| compound | symmetry | case | method | remark | result |
|---|---|---|---|---|---|
| CaMgLa4Se5S | Pm | - | DFT-PBEsol | - | volume 25 Å³/atom |
| zirconium carbide (Zr₂C) | No. 164 | - | TM | - | density of states within about 0.4 eV of the Fermi level 0.804 states/eV per atom |
| intermetallic ScTaCo₂Bi₂ | No. 31 | - | SevenNet-0 (machine-learned potential) | - | lowest optical phonon at the zone centre (negative if imaginary) 51.53 cm⁻¹ |
| FrK2CrO4 | I-42m | (100) surface, 9.6 Å film | DFT-PBEsol | doubtful: the cell isn't fully relaxed | surface energy 0.3 J/m2 |
| lanthanum yttrium oxide (LaYO₂) | - | (112̄0) surface slab, about 13 Å thick (on the ordered crystal's own axes), with Sc for the outermost La | HSE12+SOC | doubtful: this k-mesh is coarse for a metal | work function 2.4 eV |
| AgZnAsO₄ | No. 82 | - | MACE-MPA-0+D3(BJ) (machine-learned potential) | - | elastic constant C44 21.77 GPa; Poisson's ratio (Hill average) 0.333; longitudinal speed of sound in a polycrystal 3.788 km/s; transverse speed of sound in a polycrystal 1.894 km/s; elastic Debye temperature 256.4 K |
| Co2Ni | I41/amd | (001) surface, 5.2 Å film | DFT-HSE06 | doubtful: it includes the strain energy of another functional's geometry | surface energy 1.5 J/m2 |
| Mg₂CrFeAl₂O₈ | No. 44 | - | DFT-r2SCAN | not the ground state | longitudinal speed of sound in a polycrystal 8.551 km/s; transverse speed of sound in a polycrystal 4.394 km/s; elastic Debye temperature 682.5 K |
| Na₃CrSiCO₇ | No. 11 | - | DFT-r2SCAN | - | lattice constant a 5.158 Å; lattice constant b 6.539 Å; lattice constant c 8.801 Å; density 3.057 g/cm³; mean distance to the nearest neighbour 1.691 Å; β of the conventional cell 91.78 ° |
| intermetallic Zr₅MoRh₄ | No. 123 | - | PBEsol+DMFT | - | largest lasting moment of a d shell in the paramagnet 0.138 μB; largest instantaneous moment of a d shell 1.739 μB; mass enhancement of the quasiparticles 1.071 |
| Ti₃AsSe₃ | No. 176 | (112̄0) facet, 9.8 Å film | r2SCAN+SOC | - | calculated band gap 0.0 eV |
| Y4CSn2 | I4/mmm | (100) surface, 4.7 Å film | DFT-HSE06 | - | calculated smallest direct gap 0.623 eV |
| La2Ir2Ni | C2/m | neutral H interstitial, 30-atom cell | DFT-r2SCAN | - | density of states within about 0.4 eV of the Fermi level 0.575 states/eV per atom |
| lanthanum platinum nitride (La₂PtN₂) | No. 69 | - | WC | - | calculated band gap 0.0 eV |
| intermetallic FeCoNi₃ | No. 63 | (0 0 1) facet, 3.5 Å film | HISS | - | calculated band gap 0.0 eV |
| Al₂PBi | No. 122 | - | WC | doubtful | mean electron mass 0.31 m_e |
| Ti3ZnN | P63/mmc | neutral N-on-Zn antisite, 30-atom cell | HSE12s | - | density of states within about 0.4 eV of the Fermi level 0.357 states/eV per atom |
| Hf2CrN3 | I4/mmm | - | PBEsol+DMFT | - | largest lasting moment of a d shell in the paramagnet 2.753 μB; largest instantaneous moment of a d shell 3.100 μB |
| iron nickel telluride (Fe₂NiTe₂) | No. 72 | two-dimensional (2D) nanosheet, 2 layers | BEEF-vdW | - | work function 4.4 eV |
| Sc₅Sb₄S | No. 139 | (0 0 1) facet, 14.2 Å film | DFT-r2SCAN | - | mean distance to the nearest neighbour 2.777 Å; distance between the film's outermost nuclei 11.60 Å; shortest distance between two atoms 2.645 Å |
| intermetallic HfTa₅Mo₆ | No. 71 | neutral vacant Ta site (site 3 of 3), 24-atom cell, from the pure elements | DFT-HSE06 | doubtful: it includes the strain energy of another functional's geometry | defect formation energy 5.3 eV |
| strontium molybdenum oxide (SrMoO₄) | No. 63 | - | DFT-HSE06 | - | calculated smallest direct gap 5.645 eV |
| mercury magnesium selenide (HgMgSe₂) | No. 122 | - | DFT-r2SCAN | - | volume 28 Å³/atom |
| Y4ScSe7 | Cm | S substituting for Se (site 5 of 7), 1 in 21 | PET-OMAD-S (machine-learned potential) | - | substitution energy -0.4 eV |